Computed values

At the HSE06 level, cubic Zr<sub>3</sub>InB (Pm-3m) shows a calculated band gap of 0.00 eV. According to HSE06, rocksaline MgMoN<sub>2</sub> (+3% (0001) biaxial strain, out-of-plane dimension fixed) has a calculated smallest direct gap of 2.244 eV. At the PBEsol level, tetragonal Hf<sub>2</sub>RhCu (P4/mmm) shows a calculated band gap of 0.00 eV. At the r²SCAN level, monoclinic Na<sub>2</sub>CuAg<sub>3</sub>Cl<sub>6</sub> (C2) shows a highest zone-centre vibration of the computed cell of 236.1 cm⁻¹. At the PET-OMat-S (machine-learned potential) level, rhombohedral Mg<sub>2</sub>Hg<sub>5</sub>STe<sub>6</sub> (R3m) (remark: without LO-TO splitting) shows a highest zone-center phonon frequency of 339 cm-1. At the SCAN+rVV10 level, orthorhombic Cs<sub>2</sub>TlCl<sub>3</sub> (Immm) shows a volume of 38.0 Å³/atom. According to HSE06, half-Heusler YNiBi (at 2 GPa) (remark: doubtful: the run may have ended in a false, metastable or unconverged electronic or spin state) has a calculated band gap of 0.36 eV. At the PBEsol level, tetragonal K<sub>2</sub>CdSiSe<sub>4</sub> (I-42m) (constrained to the K<sub>2</sub>CdSiTe<sub>4</sub> lattice) (remark: without LO-TO splitting) shows a highest zone-center phonon frequency of 385 cm-1.